DFT results

r2SCAN+rVV10 run on a-Al0.5Ba0.24Hf0.18La0.08O1.03N0.29 (remark: a learned potential made the glass; this method failed its lab check; its conductivities tend to be low) finished: vibrational thermal conductivity at 600 K in the Allen–Feldman model = 0.725 W m-1 K-1
r2SCAN+rVV10 run on a-TiO2-Nb2O5-Bi2O3 (molar ratio 85.1:11.5:3.4) (remark: a learned potential made the glass; this method failed its lab check; its conductivities tend to be low) finished: vibrational thermal conductivity at 100 K in the Allen–Feldman model = 0.458 W m-1 K-1, vibrational thermal conductivity at 150 K in the Allen–Feldman model = 0.674 W m-1 K-1, vibrational thermal conductivity at 200 K in the Allen–Feldman model = 0.831 W m-1 K-1, vibrational thermal conductivity at 250 K in the Allen–Feldman model = 0.945 W m-1 K-1, vibrational thermal conductivity at 400 K in the Allen–Feldman model = 1.13 W m-1 K-1, vibrational thermal conductivity at 500 K in the Allen–Feldman model = 1.19 W m-1 K-1
r2SCAN+rVV10 run on amorphous C60H40 at 2.467 g/cm³ (remark: a learned potential made the glass; the glass is under strong stress; this method failed its lab check; its conductivities tend to be low) finished: vibrational thermal conductivity at 100 K in the Allen–Feldman model = 0.409 W m-1 K-1, vibrational thermal conductivity at 150 K in the Allen–Feldman model = 0.741 W m-1 K-1, vibrational thermal conductivity at 200 K in the Allen–Feldman model = 1.06 W m-1 K-1, vibrational thermal conductivity at 250 K in the Allen–Feldman model = 1.34 W m-1 K-1, vibrational thermal conductivity at 400 K in the Allen–Feldman model = 1.96 W m-1 K-1, vibrational thermal conductivity at 500 K in the Allen–Feldman model = 2.22 W m-1 K-1
r2SCAN+rVV10 run on amorphous Sb45Ge19S36 (remark: a learned potential made the glass; this method failed its lab check; its conductivities tend to be low) finished: vibrational thermal conductivity at 100 K in the Allen–Feldman model = 0.142 W m-1 K-1, vibrational thermal conductivity at 150 K in the Allen–Feldman model = 0.151 W m-1 K-1, vibrational thermal conductivity at 200 K in the Allen–Feldman model = 0.155 W m-1 K-1, vibrational thermal conductivity at 250 K in the Allen–Feldman model = 0.157 W m-1 K-1, vibrational thermal conductivity at 400 K in the Allen–Feldman model = 0.159 W m-1 K-1, vibrational thermal conductivity at 500 K in the Allen–Feldman model = 0.160 W m-1 K-1
r2SCAN+rVV10 run on amorphous Al48Si24B19Zr9 oxide (remark: a learned potential made the glass; this method failed its lab check; its conductivities tend to be low) finished: vibrational thermal conductivity at 600 K in the Allen–Feldman model = 1.14 W m-1 K-1
r2SCAN+rVV10 run on amorphous Sn80Al20 oxide (remark: a learned potential made the glass; this method failed its lab check; its conductivities tend to be low) finished: vibrational thermal conductivity at 600 K in the Allen–Feldman model = 0.989 W m-1 K-1
r2SCAN+rVV10 run on amorphous ZrO2/ZnO-doped SnO2 (14 mol% ZrO2 and 6 mol% ZnO) (remark: a learned potential made the glass; this method failed its lab check; its conductivities tend to be low) finished: vibrational thermal conductivity at 600 K in the Allen–Feldman model = 0.972 W m-1 K-1
r2SCAN+rVV10 run on a-Se69Sb21As10 (remark: a learned potential made the glass; this method failed its lab check; its conductivities tend to be low) finished: vibrational thermal conductivity at 600 K in the Allen–Feldman model = 0.158 W m-1 K-1
r2SCAN+rVV10 run on a-Te45S35Si15Ge5 (remark: a learned potential made the glass; the alloy has partly unmixed; this method failed its lab check; its conductivities tend to be low) finished: vibrational thermal conductivity at 100 K in the Allen–Feldman model = 0.114 W m-1 K-1, vibrational thermal conductivity at 150 K in the Allen–Feldman model = 0.122 W m-1 K-1, vibrational thermal conductivity at 200 K in the Allen–Feldman model = 0.126 W m-1 K-1, vibrational thermal conductivity at 250 K in the Allen–Feldman model = 0.128 W m-1 K-1, vibrational thermal conductivity at 400 K in the Allen–Feldman model = 0.131 W m-1 K-1, vibrational thermal conductivity at 500 K in the Allen–Feldman model = 0.132 W m-1 K-1
r2SCAN+rVV10 run on amorphous C78H22 at 2.332 g/cm³ (remark: a learned potential made the glass; this method failed its lab check; its conductivities tend to be low) finished: vibrational thermal conductivity at 100 K in the Allen–Feldman model = 0.409 W m-1 K-1, vibrational thermal conductivity at 150 K in the Allen–Feldman model = 0.732 W m-1 K-1, vibrational thermal conductivity at 200 K in the Allen–Feldman model = 1.04 W m-1 K-1, vibrational thermal conductivity at 250 K in the Allen–Feldman model = 1.32 W m-1 K-1, vibrational thermal conductivity at 400 K in the Allen–Feldman model = 1.91 W m-1 K-1, vibrational thermal conductivity at 500 K in the Allen–Feldman model = 2.15 W m-1 K-1
r2SCAN+rVV10 run on a-Ge43Te25Se23As9 (remark: a learned potential made the glass; this method failed its lab check; its conductivities tend to be low) finished: vibrational thermal conductivity at 100 K in the Allen–Feldman model = 0.152 W m-1 K-1, vibrational thermal conductivity at 150 K in the Allen–Feldman model = 0.161 W m-1 K-1, vibrational thermal conductivity at 200 K in the Allen–Feldman model = 0.165 W m-1 K-1, vibrational thermal conductivity at 250 K in the Allen–Feldman model = 0.167 W m-1 K-1, vibrational thermal conductivity at 400 K in the Allen–Feldman model = 0.169 W m-1 K-1, vibrational thermal conductivity at 500 K in the Allen–Feldman model = 0.169 W m-1 K-1
r2SCAN+rVV10 run on amorphous La52Hf48 oxide (remark: a learned potential made the glass; this method failed its lab check; its conductivities tend to be low) finished: vibrational thermal conductivity at 100 K in the Allen–Feldman model = 0.404 W m-1 K-1, vibrational thermal conductivity at 150 K in the Allen–Feldman model = 0.536 W m-1 K-1, vibrational thermal conductivity at 200 K in the Allen–Feldman model = 0.628 W m-1 K-1, vibrational thermal conductivity at 250 K in the Allen–Feldman model = 0.691 W m-1 K-1, vibrational thermal conductivity at 400 K in the Allen–Feldman model = 0.785 W m-1 K-1, vibrational thermal conductivity at 500 K in the Allen–Feldman model = 0.813 W m-1 K-1
r2SCAN+rVV10 run on a-In0.91W0.09O1.635 (remark: a learned potential made the glass; this method failed its lab check; its conductivities tend to be low) finished: vibrational thermal conductivity at 100 K in the Allen–Feldman model = 0.433 W m-1 K-1, vibrational thermal conductivity at 150 K in the Allen–Feldman model = 0.564 W m-1 K-1, vibrational thermal conductivity at 200 K in the Allen–Feldman model = 0.654 W m-1 K-1, vibrational thermal conductivity at 250 K in the Allen–Feldman model = 0.715 W m-1 K-1, vibrational thermal conductivity at 400 K in the Allen–Feldman model = 0.807 W m-1 K-1, vibrational thermal conductivity at 500 K in the Allen–Feldman model = 0.834 W m-1 K-1
r2SCAN+rVV10 run on amorphous B40H31N29 at 2.009 g/cm³ (remark: a learned potential made the glass; this method failed its lab check; its conductivities tend to be low) finished: vibrational thermal conductivity at 600 K in the Allen–Feldman model = 1.67 W m-1 K-1
r2SCAN+rVV10 run on a-Si42Te31Ge27 (remark: a learned potential made the glass; this method failed its lab check; its conductivities tend to be low) finished: vibrational thermal conductivity at 100 K in the Allen–Feldman model = 0.157 W m-1 K-1, vibrational thermal conductivity at 150 K in the Allen–Feldman model = 0.173 W m-1 K-1, vibrational thermal conductivity at 200 K in the Allen–Feldman model = 0.181 W m-1 K-1, vibrational thermal conductivity at 250 K in the Allen–Feldman model = 0.185 W m-1 K-1, vibrational thermal conductivity at 400 K in the Allen–Feldman model = 0.191 W m-1 K-1, vibrational thermal conductivity at 500 K in the Allen–Feldman model = 0.192 W m-1 K-1
r2SCAN+rVV10 run on a-Si68C22O10 (mass density 2.239 g cm⁻³) (remark: a learned potential made the glass; this method failed its lab check; its conductivities tend to be low) finished: vibrational thermal conductivity at 100 K in the Allen–Feldman model = 0.365 W m-1 K-1, vibrational thermal conductivity at 150 K in the Allen–Feldman model = 0.508 W m-1 K-1, vibrational thermal conductivity at 200 K in the Allen–Feldman model = 0.594 W m-1 K-1, vibrational thermal conductivity at 250 K in the Allen–Feldman model = 0.646 W m-1 K-1, vibrational thermal conductivity at 400 K in the Allen–Feldman model = 0.720 W m-1 K-1, vibrational thermal conductivity at 500 K in the Allen–Feldman model = 0.740 W m-1 K-1
r2SCAN+rVV10 run on a-Hf0.6Si0.4O0.8N0.8 (remark: a learned potential made the glass; this method failed its lab check; its conductivities tend to be low) finished: vibrational thermal conductivity at 600 K in the Allen–Feldman model = 0.813 W m-1 K-1
r2SCAN+rVV10 run on amorphous GeO2-doped SnO2 (23 mol% GeO2) (remark: a learned potential made the glass; this method failed its lab check; its conductivities tend to be low) finished: vibrational thermal conductivity at 600 K in the Allen–Feldman model = 0.861 W m-1 K-1
r2SCAN+rVV10 run on amorphous Nb76Ti24 oxide (remark: a learned potential made the glass; this method failed its lab check; its conductivities tend to be low) finished: vibrational thermal conductivity at 600 K in the Allen–Feldman model = 0.989 W m-1 K-1
r2SCAN+rVV10 run on a-SiO2-P2O5 (molar ratio 85.1:14.9) (remark: a learned potential made the glass; the cells have voids; this method failed its lab check; its conductivities tend to be low) finished: vibrational thermal conductivity at 100 K in the Allen–Feldman model = 0.407 W m-1 K-1, vibrational thermal conductivity at 150 K in the Allen–Feldman model = 0.565 W m-1 K-1, vibrational thermal conductivity at 200 K in the Allen–Feldman model = 0.678 W m-1 K-1, vibrational thermal conductivity at 250 K in the Allen–Feldman model = 0.760 W m-1 K-1, vibrational thermal conductivity at 400 K in the Allen–Feldman model = 0.909 W m-1 K-1, vibrational thermal conductivity at 500 K in the Allen–Feldman model = 0.964 W m-1 K-1
r2SCAN+rVV10 run on a-Te62Sb33Ge5 (remark: a learned potential made the glass; this method failed its lab check; its conductivities tend to be low) finished: vibrational thermal conductivity at 100 K in the Allen–Feldman model = 0.149 W m-1 K-1, vibrational thermal conductivity at 150 K in the Allen–Feldman model = 0.155 W m-1 K-1, vibrational thermal conductivity at 200 K in the Allen–Feldman model = 0.158 W m-1 K-1, vibrational thermal conductivity at 250 K in the Allen–Feldman model = 0.159 W m-1 K-1, vibrational thermal conductivity at 400 K in the Allen–Feldman model = 0.160 W m-1 K-1, vibrational thermal conductivity at 500 K in the Allen–Feldman model = 0.161 W m-1 K-1
r2SCAN+rVV10 run on a-Si0.38B0.37H0.25 (mass density 2.259 g cm⁻³) (remark: a learned potential made the glass; this method failed its lab check; its conductivities tend to be low) finished: vibrational thermal conductivity at 600 K in the Allen–Feldman model = 0.673 W m-1 K-1
r2SCAN+rVV10 run on a-La2O3-SrO (molar ratio 56.2:43.8) (remark: a learned potential made the glass; this method failed its lab check; its conductivities tend to be low) finished: vibrational thermal conductivity at 600 K in the Allen–Feldman model = 0.752 W m-1 K-1
r2SCAN+rVV10 run on amorphous Si90Y10 oxynitride with 48% N (remark: a learned potential made the glass; this method failed its lab check; its conductivities tend to be low) finished: vibrational thermal conductivity at 600 K in the Allen–Feldman model = 1.28 W m-1 K-1